Computed values

We ran PET-OMAD-S (machine-learned potential) on monoclinic AlGa7P3As5 [Pm] and found that its enthalpy of formation is -0.36 eV/atom.
When hexagonal TiW3Al2C2 (titanium tungsten aluminum carbide) [P-6m2] is calculated with PBE (remark: doubtful: it includes the strain energy of another functional's geometry), the enthalpy of formation is -0.24 eV/atom.
When rhombohedral Cu2Zn3O5 (copper zinc oxide) [R3m] is calculated with SevenNet-l3i5 (machine-learned potential), the enthalpy of formation is -1.01 eV/atom.
When monoclinic AlGa3N4 (aluminum gallium nitride) [Cm] is calculated with PET-OMAD-S (machine-learned potential), the enthalpy of formation is -0.83 eV/atom.